First-principles data

Al1 As1 [F$\bar{4}$3m], Mn on Al's site at the Al core of the perfect 60° dislocation, Burgers vector 1/2⟨110⟩, line along ⟨110⟩, glide plane (111), core structure: glide set, with a 5/7 ring and a single period, one defect per 16.1 Å of line
functional: DFT (r2SCAN)
remark: not checked against measurements; includes the potential of a charged line, which depends on the cell
ε(0/-1) − E$_{VBM}$,bulk at the core: 1.03 eV

GaP [F-43m], Cu on Ga's site at the P core of the Lomer edge dislocation, Burgers vector 1/2⟨110⟩, line along ⟨110⟩, glide plane (001), core structure: 5/7 ring, one defect per 15.4 Å of line
functional: DFT (r2SCAN)
remark: not checked against measurements; the crystal between the cell's cores is strongly sheared
ε(+1/0) − E$_{VBM}$ in the bulk: 0.02 eV
ε(0/-1) − E$_{VBM}$ in the bulk: 0.19 eV
ε(-1/-2) − E$_{VBM}$ in the bulk: 0.63 eV